interstitial H in amorphous In-Ga-Zn oxide (In:Ga:Zn = 4:1:1), charge -1, with H bonded to Zn at 1.69 Å, In at 1.80 Å, and 2.62 Å from the nearest O by r2SCAN (remark: a learned potential made the glass; this method's wavenumbers just missed their lab check) -> highest harmonic wavenumber of H 1675 cm-1, Bader charge of H -0.40 e
H_i in a-In-Zn-O (In:Zn = 1:2), total charge -1, r(H–Zn)₁ = 1.63 Å, r(H–Zn)₂ = 1.84 Å, r(H···O) = 2.54 Å to the nearest O by r2SCAN (remark: a learned potential made the glass; this method's wavenumbers just missed their lab check) -> highest harmonic wavenumber of H 1472 cm-1, Bader charge of H -0.43 e
interstitial H in amorphous Ga-Zn oxide (Ga:Zn = 1:1), charge -1, with H bonded to Zn at 1.66 Å, Zn at 1.69 Å, and 2.58 Å from the nearest O by r2SCAN (remark: a learned potential made the glass; this method's wavenumbers just missed their lab check) -> highest harmonic wavenumber of H 1703 cm-1, Bader charge of H -0.43 e
H_i in a-In-Ga-O (In:Ga = 1:2), q = -1, H bound to Ga (1.74 Å), In (1.95 Å) and In (2.45 Å), with its nearest O at 2.33 Å by r2SCAN (remark: a learned potential made the glass; this method's wavenumbers just missed their lab check) -> highest harmonic wavenumber of H 1367 cm-1, Bader charge of H -0.49 e